Calculated properties

Task: estimate the DFT-PBEsol result for MgGeN₂ in R3̄m, no. 166 (-0.8% uniaxial strain along [0001]).
Answer: elastic stiffness coefficient c33 440.3 GPa, elastic stiffness coefficient c44 137.9 GPa, total energy per atom referenced to zero strain 0.874 meV per atom, uniaxial tensile stress (negative in compression) -3.410 GPa, polycrystalline Poisson's ratio ν (Hill average) 0.195 and longitudinal sound velocity v_l (polycrystalline) 8.632 km/s

Q: What does PET-OMAD-S (machine-learned potential) give for CdIn₂ in Fm3̄m, no. 225?
A: The heat of formation is 0.05 eV/atom.

Task: estimate the DFT-PBEsol result for TaWMo₂ in Fm3̄m, no. 225.
Answer: unscreened plasma energy averaged over polarisation directions 7.610 eV, orientation-averaged ρλ product 7.323 10⁻¹⁶ Ω m², polycrystalline Poisson's ratio ν (Hill average) 0.304, longitudinal sound velocity v_l (polycrystalline) 5.508 km/s, S-wave velocity of the polycrystalline material 2.922 km/s and elastic Debye temperature θ_D 386.8 K

Task: estimate the DFT-PBEsol result for Al₂Ir in P4/mmm, no. 123.
Answer: volume per atom 16.9 A^3/atom